Relaxed structures from a DFT study of interstitial Cu at the Ga core of the Lomer edge dislocation in GaP (F-43m)

They can include metastable forms and reference structures, such as a clean host or a free molecule. Learned potentials proposed many of the starting structures, and made any amorphous part.

The defect in the dipole's cell (CuGa280P280, charge -3), relaxed in r2SCAN:
561
Lattice="19.1433 -19.3605 -1.9294 19.1434 19.3605 1.9258 0 0 15.4207" pbc="T T T"
Ga 19.112 -17.287 -0.003
P 21.104 -15.898 -0.004
P 17.338 -15.828 -0.002
Ga 23.456 -11.784 0.005
Ga 19.642 -11.74 0
Ga 15.895 -11.649 -0.002
Ga 12.137 -11.492 -0.001
P 21.576 -10.358 0.002
P 25.439 -10.417 0.014
P 17.805 -10.311 -0.001
P 10.202 -10.231 -0.001
P 14.065 -10.238 -0.002
Ga 8.296 -6.386 -0.001
Ga 12.126 -6.389 -0.002
Ga 15.89 -6.293 -0.002
Ga 19.626 -6.222 -0.002
Ga 23.475 -6.195 -0.001
Ga 27.396 -6.151 -0.001
Ga 31.31 -6.158 -0.004
P 10.212 -5.138 -0.002
P 6.468 -4.985 -0.002
P 13.971 -5.01 -0.002
P 17.701 -4.854 -0.002
P 21.499 -4.823 -0.002
P 25.386 -4.774 -0.002
P 33.326 -4.777 -0.005
P 29.356 -4.703 -0.003
Ga 9.066 -1.07 -0.002
Ga 11.543 -1.146 -0.002
Ga 15.412 -1.057 -0.003
Ga 5.296 -0.767 -0.001
Ga 1.431 -0.701 -0.001
Ga 19.051 -0.724 -0.003
Ga 22.903 -0.667 -0.002
Ga 35.833 -0.66 -0.005
Ga 26.805 -0.584 -0.003
Ga 31.911 -0.581 -0.003
Ga 12.877 1.733 1.622
P 9.803 3.095 1.814
P 18.754 -18.636 1.926
Ga 17.576 -14.477 1.925
Ga 21.362 -14.537 1.925
P 23.366 -13.182 1.929
P 19.528 -13.103 1.927
P 15.822 -12.971 1.926
Ga 17.823 -8.975 1.929
Ga 21.604 -8.979 1.932
Ga 25.466 -9.009 1.941
Ga 10.205 -8.94 1.927
Ga 14.064 -8.946 1.928
P 8.272 -7.676 1.928
P 12.139 -7.679 1.928
P 15.947 -7.607 1.929
P 19.7 -7.582 1.932
P 23.531 -7.59 1.934
P 27.414 -7.586 1.928
Ga 10.219 -3.854 1.923
Ga 6.601 -3.656 1.914
Ga 13.875 -3.704 1.929
Ga 21.34 -3.447 1.928
Ga 25.272 -3.371 1.928
Ga 33.446 -3.372 1.924
Ga 29.357 -3.259 1.925
P 8.487 -2.368 1.9
P 11.989 -2.427 1.929
P 4.905 -2.107 1.928
P 19.349 -2.076 1.93
P 23.199 -2.033 1.929
P 35.528 -2.028 1.924
P 27.191 -1.926 1.926
P 31.526 -1.926 1.925
Ga 7.679 1.921 1.896
Ga 3.787 2.033 1.923
Ga 16.644 1.992 1.907
Ga 20.454 2.064 1.919
Ga 24.183 2.136 1.923
Ga 34.52 2.137 1.924
Ga 27.703 2.568 1.925
Ga 30.996 2.568 1.923
P 14.6 3.32 1.901
P 5.825 3.371 1.922
P 18.453 3.445 1.917
P 22.219 3.533 1.924
P 25.769 3.788 1.925
P 32.93 3.785 1.924
P 29.349 4.123 1.924
Ga 12.129 7.381 1.908
Ga 16.07 7.556 1.926
Ga 19.899 7.619 1.925
Ga 23.651 7.713 1.925
Ga 27.411 7.869 1.925
P 10.193 8.868 1.928
P 14.057 8.877 1.925
P 17.959 8.993 1.927
P 21.74 9.052 1.926
P 25.483 9.124 1.925
Ga 23.691 13.087 1.925
Ga 16.087 13.154 1.926
Ga 19.955 13.159 1.925
P 18.07 14.541 1.926
P 21.892 14.541 1.925
Ga 17.566 -3.543 1.966
P 15.63 -2.229 1.997
Ga 8.201 7.479 1.96
P 6.469 -4.977 3.843
Ga 9.012 -1.122 3.83
Ga 11.446 -1.134 3.825
Ga 15.118 -0.776 3.837
Ga 18.988 -0.713 3.849
P 7.388 0.547 3.828
P 13.037 0.553 3.751
P 16.942 0.661 3.849
P 30.465 1.294 3.85
Ga 10.134 4.42 3.804
Ga 14.279 4.678 3.829
Ga 18.179 4.809 3.844
P 12.149 5.913 3.822
P 16.158 6.149 3.846
Ga 19.144 -17.286 3.851
P 21.16 -15.906 3.851
P 17.362 -15.829 3.853
Ga 23.477 -11.795 3.857
Ga 15.899 -11.65 3.855
Ga 19.653 -11.743 3.855
Ga 12.138 -11.493 3.855
P 25.475 -10.457 3.856
P 21.59 -10.367 3.858
P 17.812 -10.315 3.856
P 10.203 -10.231 3.855
P 14.067 -10.24 3.856
Ga 8.295 -6.382 3.855
Ga 12.119 -6.389 3.856
Ga 15.881 -6.295 3.86
Ga 19.632 -6.231 3.872
Ga 23.472 -6.19 3.86
Ga 27.399 -6.153 3.856
Ga 31.311 -6.159 3.853
P 10.208 -5.13 3.854
P 13.963 -5.011 3.861
P 17.705 -4.872 3.889
P 21.495 -4.819 3.859
P 25.385 -4.774 3.857
P 33.326 -4.778 3.852
P 29.357 -4.703 3.853
Ga 5.307 -0.759 3.853
Ga 1.438 -0.699 3.855
Ga 22.872 -0.66 3.853
Ga 35.836 -0.659 3.851
Ga 26.792 -0.581 3.852
Ga 31.912 -0.58 3.852
P 3.482 0.679 3.854
P 20.809 0.719 3.852
P 24.671 0.817 3.854
P 34.034 0.816 3.853
P 28.233 1.296 3.853
Ga 6.102 4.731 3.854
Ga 21.97 4.883 3.851
Ga 25.659 5.105 3.853
Ga 33.032 5.103 3.852
Ga 29.346 5.366 3.852
P 8.201 5.984 3.85
P 20.013 6.252 3.851
P 23.725 6.391 3.853
P 27.418 6.587 3.853
P 31.273 6.587 3.852
Ga 10.204 10.307 3.856
Ga 14.066 10.308 3.852
Ga 17.951 10.379 3.854
Ga 21.735 10.392 3.853
Ga 25.491 10.417 3.853
P 16.01 11.746 3.853
P 12.143 11.767 3.855
P 19.861 11.788 3.854
P 23.614 11.766 3.852
Ga 18.246 15.919 3.854
Ga 22.081 15.9 3.854
P 20.25 17.306 3.854
Ga 12.589 1.813 5.729
P 18.764 -18.634 5.779
Ga 17.585 -14.479 5.78
Ga 21.38 -14.54 5.779
P 23.392 -13.197 5.778
P 19.54 -13.109 5.78
P 15.826 -12.976 5.78
Ga 17.822 -8.977 5.784
Ga 21.61 -8.985 5.787
Ga 25.479 -9.029 5.78
Ga 10.202 -8.939 5.783
Ga 14.059 -8.946 5.784
P 8.272 -7.671 5.784
P 12.134 -7.677 5.785
P 15.943 -7.61 5.787
P 19.703 -7.59 5.794
P 23.539 -7.601 5.781
P 27.418 -7.594 5.78
Ga 10.21 -3.831 5.77
Ga 6.584 -3.67 5.775
Ga 13.84 -3.683 5.777
Ga 17.484 -3.467 5.782
Ga 21.311 -3.436 5.78
Ga 25.26 -3.365 5.781
Ga 33.446 -3.37 5.778
Ga 29.353 -3.257 5.779
P 8.456 -2.373 5.763
P 11.971 -2.383 5.766
P 4.904 -2.103 5.779
P 15.514 -2.112 5.775
P 19.309 -2.055 5.782
P 23.175 -2.026 5.782
P 35.529 -2.027 5.779
P 27.181 -1.922 5.78
P 31.526 -1.924 5.779
Ga 7.838 1.841 5.767
Ga 3.861 2.027 5.779
Ga 16.555 2.013 5.772
Ga 20.412 2.07 5.778
Ga 24.161 2.139 5.779
Ga 34.535 2.139 5.779
Ga 27.696 2.567 5.781
Ga 30.997 2.566 5.778
P 10.188 2.97 5.755
P 5.965 3.34 5.778
P 14.446 3.323 5.774
P 18.393 3.448 5.778
P 22.189 3.532 5.779
P 25.758 3.784 5.78
P 32.936 3.782 5.778
P 29.347 4.12 5.779
Ga 8.245 7.408 5.782
Ga 12.135 7.365 5.763
Ga 16.067 7.542 5.775
Ga 19.897 7.615 5.779
Ga 23.65 7.713 5.781
Ga 27.411 7.869 5.78
P 10.203 8.85 5.777
P 14.058 8.867 5.775
P 17.955 8.985 5.779
P 21.738 9.05 5.78
P 25.482 9.124 5.782
Ga 23.694 13.091 5.775
Ga 16.085 13.152 5.782
Ga 19.954 13.158 5.782
P 18.069 14.539 5.782
P 21.891 14.54 5.781
Ga 19.144 -17.287 7.707
P 21.16 -15.906 7.706
P 17.362 -15.83 7.708
Ga 23.48 -11.801 7.702
Ga 15.898 -11.653 7.707
Ga 19.653 -11.747 7.706
Ga 12.135 -11.496 7.708
P 25.476 -10.458 7.702
P 21.595 -10.376 7.705
P 17.811 -10.32 7.706
P 10.201 -10.234 7.708
P 14.065 -10.245 7.707
Ga 8.299 -6.371 7.708
Ga 12.113 -6.375 7.708
Ga 15.869 -6.283 7.707
Ga 19.604 -6.203 7.706
Ga 23.464 -6.189 7.701
Ga 27.395 -6.152 7.703
Ga 31.309 -6.16 7.705
P 10.207 -5.106 7.708
P 6.464 -4.979 7.708
P 13.954 -4.992 7.708
P 17.666 -4.826 7.707
P 21.483 -4.813 7.704
P 25.378 -4.772 7.706
P 33.324 -4.778 7.705
P 29.354 -4.704 7.704
Ga 9 -1.154 7.708
Ga 11.426 -1.163 7.709
Ga 5.311 -0.767 7.709
Ga 15.104 -0.78 7.708
Ga 1.446 -0.697 7.709
Ga 18.968 -0.701 7.708
Ga 22.861 -0.657 7.708
Ga 35.84 -0.657 7.705
Ga 26.786 -0.58 7.707
Ga 31.913 -0.58 7.707
P 7.41 0.536 7.709
P 13.003 0.532 7.708
P 3.499 0.682 7.71
P 16.914 0.673 7.707
P 20.793 0.724 7.708
P 24.661 0.82 7.707
P 34.039 0.818 7.706
P 28.231 1.296 7.708
P 30.464 1.294 7.705
Ga 10.195 4.421 7.708
Ga 6.136 4.717 7.708
Ga 14.27 4.698 7.708
Ga 18.172 4.813 7.709
Ga 21.964 4.883 7.707
Ga 25.657 5.104 7.707
Ga 33.034 5.101 7.706
Ga 29.345 5.364 7.706
P 12.162 5.937 7.708
P 8.236 5.959 7.709
P 16.156 6.152 7.709
P 20.009 6.252 7.708
P 23.721 6.388 7.708
P 27.417 6.585 7.707
P 31.274 6.583 7.706
Ga 10.209 10.293 7.709
Ga 14.063 10.297 7.709
Ga 17.948 10.373 7.708
Ga 21.736 10.394 7.707
Ga 25.491 10.421 7.709
P 16.007 11.74 7.708
P 12.143 11.76 7.708
P 19.859 11.785 7.708
P 23.615 11.77 7.705
Ga 18.246 15.92 7.709
Ga 22.08 15.902 7.708
P 20.25 17.309 7.709
P 18.754 -18.637 9.633
Ga 17.576 -14.479 9.636
Ga 21.362 -14.539 9.634
P 23.368 -13.185 9.63
P 19.528 -13.106 9.634
P 15.821 -12.974 9.634
Ga 17.819 -8.977 9.63
Ga 21.605 -8.983 9.623
Ga 25.466 -9.009 9.617
Ga 10.201 -8.94 9.633
Ga 14.058 -8.946 9.631
P 8.272 -7.67 9.633
P 12.134 -7.677 9.63
P 15.941 -7.609 9.628
P 19.699 -7.589 9.619
P 23.529 -7.591 9.624
P 27.413 -7.586 9.63
Ga 10.21 -3.832 9.647
Ga 6.584 -3.67 9.642
Ga 13.841 -3.684 9.639
Ga 17.485 -3.468 9.634
Ga 21.314 -3.439 9.633
Ga 25.259 -3.367 9.633
Ga 33.445 -3.37 9.632
Ga 29.352 -3.259 9.633
P 4.904 -2.104 9.639
P 15.515 -2.113 9.64
P 19.311 -2.057 9.632
P 23.175 -2.027 9.634
P 35.529 -2.027 9.632
P 27.18 -1.924 9.633
P 31.525 -1.925 9.633
Ga 3.861 2.027 9.639
Ga 16.555 2.012 9.642
Ga 20.412 2.069 9.639
Ga 24.162 2.139 9.635
Ga 34.534 2.138 9.634
Ga 27.696 2.568 9.636
Ga 30.997 2.566 9.632
P 5.964 3.34 9.64
P 14.446 3.323 9.642
P 18.393 3.448 9.639
P 22.19 3.531 9.635
P 25.759 3.784 9.635
P 32.935 3.781 9.633
P 29.347 4.12 9.634
Ga 8.246 7.408 9.635
Ga 16.067 7.542 9.641
Ga 19.897 7.617 9.636
Ga 23.649 7.713 9.634
Ga 27.409 7.867 9.634
P 10.204 8.849 9.64
P 14.058 8.868 9.643
P 17.954 8.985 9.636
P 21.739 9.052 9.635
P 25.481 9.124 9.634
Ga 23.691 13.088 9.634
Ga 16.084 13.152 9.634
Ga 19.954 13.158 9.634
P 18.068 14.539 9.635
P 21.891 14.541 9.634
P 8.456 -2.374 9.653
P 11.971 -2.383 9.652
Ga 7.838 1.84 9.65
Ga 12.589 1.813 9.687
P 10.188 2.97 9.662
Ga 12.136 7.365 9.654
P 25.438 -10.417 11.542
Ga 19.632 -6.233 11.544
P 17.705 -4.873 11.527
Ga 19.112 -17.288 11.563
P 21.104 -15.899 11.562
P 17.339 -15.828 11.563
Ga 23.456 -11.784 11.552
Ga 19.642 -11.741 11.559
Ga 15.893 -11.65 11.561
Ga 12.135 -11.492 11.562
P 21.575 -10.358 11.556
P 17.804 -10.312 11.559
P 10.202 -10.23 11.562
P 14.064 -10.238 11.56
Ga 8.295 -6.382 11.563
Ga 12.119 -6.389 11.56
Ga 15.881 -6.296 11.556
Ga 23.473 -6.194 11.557
Ga 27.395 -6.151 11.559
Ga 31.309 -6.158 11.562
P 10.207 -5.131 11.563
P 6.469 -4.977 11.574
P 13.963 -5.012 11.555
P 21.496 -4.822 11.556
P 25.383 -4.774 11.56
P 33.325 -4.777 11.56
P 29.355 -4.703 11.562
Ga 9.012 -1.122 11.587
Ga 11.447 -1.134 11.593
Ga 5.307 -0.76 11.565
Ga 15.119 -0.776 11.579
Ga 1.438 -0.699 11.563
Ga 18.989 -0.715 11.565
Ga 22.872 -0.661 11.563
Ga 35.836 -0.659 11.559
Ga 26.792 -0.582 11.56
Ga 31.912 -0.581 11.56
P 7.388 0.547 11.589
P 3.482 0.678 11.565
P 16.943 0.66 11.565
P 20.809 0.718 11.564
P 24.671 0.817 11.56
P 34.034 0.815 11.56
P 28.233 1.295 11.563
P 30.465 1.294 11.56
Ga 10.135 4.42 11.613
Ga 6.103 4.729 11.565
Ga 14.279 4.678 11.588
Ga 18.179 4.809 11.572
Ga 21.97 4.883 11.564
Ga 25.658 5.104 11.562
Ga 33.031 5.101 11.561
Ga 29.345 5.365 11.562
P 12.149 5.913 11.594
P 8.201 5.983 11.567
P 16.158 6.149 11.571
P 20.013 6.253 11.563
P 23.724 6.39 11.562
P 27.418 6.586 11.562
P 31.272 6.584 11.561
Ga 10.204 10.307 11.561
Ga 14.065 10.308 11.566
Ga 17.951 10.378 11.561
Ga 21.737 10.395 11.563
Ga 25.491 10.421 11.56
P 16.01 11.746 11.563
P 12.142 11.767 11.562
P 19.861 11.788 11.561
P 23.616 11.771 11.564
Ga 18.246 15.919 11.562
Ga 22.079 15.901 11.562
P 20.25 17.308 11.562
P 13.037 0.553 11.665
Ga 17.567 -3.544 13.45
P 15.63 -2.229 13.418
P 18.746 -18.639 13.49
Ga 17.563 -14.477 13.491
Ga 21.332 -14.533 13.49
P 23.319 -13.158 13.489
P 19.507 -13.096 13.49
P 15.813 -12.969 13.49
Ga 17.823 -8.976 13.488
Ga 21.603 -8.98 13.489
Ga 25.469 -9.013 13.488
Ga 10.205 -8.941 13.491
Ga 14.063 -8.946 13.49
P 8.272 -7.676 13.49
P 12.139 -7.679 13.489
P 15.946 -7.607 13.489
P 19.699 -7.582 13.486
P 23.531 -7.594 13.488
P 27.41 -7.583 13.489
Ga 10.219 -3.854 13.494
Ga 6.601 -3.656 13.504
Ga 13.875 -3.705 13.487
Ga 21.341 -3.448 13.487
Ga 25.272 -3.371 13.489
Ga 33.446 -3.371 13.488
Ga 29.356 -3.259 13.489
P 8.487 -2.368 13.516
P 11.989 -2.428 13.488
P 4.905 -2.107 13.491
P 19.349 -2.077 13.485
P 23.198 -2.033 13.488
P 35.528 -2.028 13.487
P 27.19 -1.926 13.488
P 31.526 -1.926 13.489
Ga 7.678 1.92 13.522
Ga 3.787 2.032 13.496
Ga 16.644 1.991 13.507
Ga 20.454 2.063 13.497
Ga 24.181 2.135 13.49
Ga 34.521 2.136 13.489
Ga 27.702 2.566 13.491
Ga 30.996 2.566 13.487
P 14.6 3.32 13.515
P 5.825 3.369 13.497
P 18.453 3.445 13.499
P 22.218 3.533 13.49
P 25.768 3.786 13.49
P 32.93 3.784 13.489
P 29.349 4.122 13.49
Ga 12.129 7.381 13.509
Ga 8.201 7.479 13.457
Ga 16.071 7.556 13.491
Ga 19.899 7.619 13.489
Ga 23.651 7.714 13.489
Ga 27.411 7.869 13.488
P 10.192 8.867 13.489
P 14.057 8.877 13.493
P 17.959 8.993 13.488
P 21.741 9.053 13.489
P 25.483 9.125 13.488
Ga 23.694 13.09 13.494
Ga 16.086 13.154 13.49
Ga 19.954 13.158 13.49
P 18.07 14.541 13.49
P 21.891 14.54 13.489
P 9.803 3.095 13.603
Ga 12.878 1.732 13.793
P 13.469 0.162 15.419
P 7.359 0.531 15.42
P 17.032 0.613 15.417
P 3.468 0.672 15.42
P 20.86 0.71 15.419
P 24.695 0.815 15.417
P 34.03 0.813 15.417
P 28.239 1.296 15.419
P 30.469 1.296 15.416
Cu 11.159 2.348 15.418
Ga 9.883 4.654 15.419
Ga 14.297 4.703 15.418
Ga 6.031 4.752 15.419
Ga 18.187 4.816 15.418
Ga 21.975 4.883 15.417
Ga 25.661 5.105 15.417
Ga 33.026 5.103 15.416
Ga 29.344 5.367 15.417
P 12.104 5.922 15.419
P 8.049 6.141 15.419
P 16.169 6.174 15.419
P 20.02 6.258 15.418
P 23.727 6.392 15.417
P 27.418 6.589 15.417
P 31.27 6.588 15.416
Ga 10.198 10.31 15.419
Ga 14.066 10.31 15.419
Ga 17.95 10.378 15.418
Ga 21.735 10.392 15.418
Ga 25.491 10.417 15.417
P 16.011 11.748 15.418
P 12.141 11.766 15.419
P 19.861 11.788 15.418
P 23.614 11.766 15.418
Ga 18.246 15.919 15.418
Ga 22.081 15.9 15.416
P 20.25 17.306 15.417
